Task: estimate the AM05 result for monoclinic MgCdZnTe₃ [C2].
Answer: atomic volume 33 Å³/atom

Q: What does GW (G₀W₀@r²SCAN) give for orthorhombic Ga₂AlPAs₂ [Imm2]?
A: The theoretical energy gap is 1.9 eV.

Q: What does r²SCAN+rVV10 give for orthorhombic AgCuIn₄ [Cccm]?
A: The mean density of states in a window of roughly ±0.4 eV centred on EF is 0.332 states/eV per atom.

Task: estimate the HSE result for monoclinic Sr₈RhAu₂ [C2/m].
Answer: mean density of states in a window of roughly ±0.4 eV centred on EF 0.580 states/eV per atom

Task: estimate the r²SCAN result for rhombohedral Ti₃W₃Al₂ [R32].
Answer: atomic volume 16 Å³/atom

Task: estimate the rMS-RPBEl result for a (010) slab of monoclinic Hg₃S₂Se [Cc] (t_film = 12.7 Å).
Answer: electron affinity (EA) 4.8 eV

Task: estimate the GGA-PBEsol result for a neutral Pd-on-Cr antisite in tetragonal CrPd₆Sn [P4/mmm] (cell size N_atoms = 32).
Answer: mean density of states in a window of roughly ±0.4 eV centred on EF 0.978 states/eV per atom, near-EF spin polarization 30.28 %, total spin magnetic moment of the cell 8.22 μ_B and max. atomic spin moment ms 2.886 μ_B

Experiment gives undoped InAs0.4Sb0.6 (alloy, F-43m) an optical gap of 0.1 eV (298 K, approximate composition of gap minimum; may be raised by Moss-Burstein shift, optical absorption).
Q: What does HISS+SOC give for a neutral O interstitial defect in monoclinic ordered InAs₀.₄Sb₀.₆ [Cm] (cell size N_atoms = 30)?
A: The theoretical largest energy gap near the Fermi level is 0.276 eV and the theoretical energy separation between the highest filled and lowest empty states is 0.276 eV.

Task: estimate the r²SCAN result for the (110) surface of Cr5Al [P4/mmm] (8.1 Å film) (remark: doubtful).
Answer: average nearest-neighbor distance ⟨dNN⟩ 2.552 Å, film thickness t from the outermost nuclear positions 6.588 Å and shortest interatomic contact 2.525 Å

Q: What does PET-OMat-S (machine-learned potential) give for a (110) slab of tetragonal YScRuAg [P4mm] (t_film = 11.7 Å)?
A: The specific surface energy is 1.2 J/m^2.

Task: estimate the HSE result for a (010) slab of monoclinic RbHS [P2₁/m] (t_film = 20.2 Å).
Answer: theoretical energy gap 4.0 eV

Q: What does HSE give for a substitutional Pt impurity at the Cu site in tetragonal Mg₂CuGaS₄ [I4̄2m] (sublattice concentration 1/5) (remark: doubtful)?
A: The theoretical largest energy gap near the Fermi level is 1.605 eV.

Task: estimate the r²SCAN+D3(BJ)+SOC result for rhombohedral KBiSTe [R3m].
Answer: effective mass of electrons 0.21 m_0

Task: estimate the r²SCAN result for a substitutional Ge impurity at the N site in tetragonal Al₂NP [P4̄m2] (sublattice concentration 1/8).
Answer: mean density of states in a window of roughly ±0.4 eV centred on EF 0.093 states/eV per atom

Task: estimate the HSE result for a substitutional Sb impurity at the Ir site in tetragonal Ti₃IrO [I4/mcm] (sublattice concentration 1/8).
Answer: mean density of states in a window of roughly ±0.4 eV centred on EF 0.457 states/eV per atom

Q: What does r²SCAN give for a substitutional Pt impurity at the Ru site (next to 5 Ni, 3 Ru and 6 Si) in trigonal RuNiSi [P3m1] (with 25% platinum)?
A: The lattice parameter a is 4.025 Å, the unit-cell edge length c is 5.161 Å, the mean distance between the dopant and its 14 nearest neighbours is 2.696 Å and the relative change in volume per atom is 2.334 %.

Task: estimate the vdW-DF2 result for a substitutional S impurity at the O site in rhombohedral Hf₂Zr₂C₃O [R3̄m] (sublattice concentration 1/4).
Answer: mean density of states in a window of roughly ±0.4 eV centred on EF 0.311 states/eV per atom

Q: What does MACE-MPA-0 (machine-learned potential) give for a neutral missing Al atom (12-fold site) in tetragonal YRhAl₅ [P4/mmm] (56 atoms per supercell, pure elements as reference)?
A: The formation enthalpy is 2.2 eV.

Q: What does PET-OMat-S (machine-learned potential) give for monoclinic Ba₂Cu₄Zn₅ [C2/m]?
A: The Hill-averaged shear modulus GH is 16.31 GPa, the modulus of elasticity (Hill average) is 43.51 GPa, the Poisson's ratio (Hill) is 0.334, the longitudinal wave speed cL in a polycrystal is 3.276 km/s, the S-wave velocity of the polycrystalline material is 1.636 km/s and the θD^el is 197.4 K.

Q: What does HSE06+D3 give for a freestanding sheet of rhombohedral Y₂CBr₂ [R3̄m] (thickness of 3 layers)?
A: The electron affinity (EA) is 4.6 eV.

Q: What does GGA-PBEsol give for tetragonal ordered HfSn₀.₅Ge₀.₅O₄ [I4̄m2]?
A: The effective mass of electrons is 0.41 m_0.

Task: estimate the GGA-PBEsol result for a substitutional Fe impurity at the Ni site (10-fold site) in hexagonal LaZrNi₄Ga₂ [P6̄m2] (with 25% iron).
Answer: mean density of states in a window of roughly ±0.4 eV centred on EF 0.888 states/eV per atom, near-EF spin polarization -25.52 %, total spin magnetic moment of the cell 0.983 μ_B and max. atomic spin moment ms 1.037 μ_B

Task: estimate the rVV10 result for a freestanding sheet of monoclinic NiS₂ [P2₁/c] (thickness of 2 layers).
Answer: harmonic mean of the directional hole effective masses 2.597 m_0

Task: estimate the optB88-vdW result for a neutral missing Zn atom in hexagonal ZnS (36-atom supercell, S-rich conditions) (remark: doubtful: it includes the strain energy of another functional's geometry).
Answer: formation enthalpy 2.0 eV

Q: What does HSE give for a freestanding sheet of rhombohedral CoCl₃ [R3̄] (1 monolayer)?
A: The theoretical smallest direct gap is 3.519 eV and the harmonic mean of the directional hole effective masses is 1.274 m_0.

Task: estimate the PET-OMAD-S (machine-learned potential) result for Mg2Pt3Si [R-3m].
Answer: atomic volume 16 Å³/atom

Q: What does r²SCAN give for a neutral Ir vacancy in LaIrIn4 [Pmma] (24-atom cell) (remark: doubtful: the average over energy may be far from the value at the Fermi level itself, and can even change the other way)?
A: The mean density of states in a window of roughly ±0.4 eV centred on EF is 0.388 states/eV per atom.

Task: estimate the GGA-PBEsol result for a (100) slab of orthorhombic InAl₂P₂Sb [Imm2] (t_film = 12.3 Å).
Answer: specific surface energy 0.6 J/m^2

Task: estimate the DFT-LDA result for Y3AsTe2 [P-3m1].
Answer: mean density of states in a window of roughly ±0.4 eV centred on EF 0.508 states/eV per atom

Q: What does r²SCAN give for a (101̄0) slab of hexagonal Fe₆Ge₂P [P6̄2m] (t_film = 5.5 Å)?
A: The WF is 4.6 eV.

Task: estimate the r²SCAN result for a (001) slab of monoclinic Sc₂Mo₂C₃ [C2/m] (t_film = 15.5 Å).
Answer: specific surface energy 2.1 J/m^2

Task: estimate the r²SCAN+D3(BJ) result for Sc2S2BrI [Pmm2] (remark: doubtful).
Answer: effective mass of electrons 1.84 m_0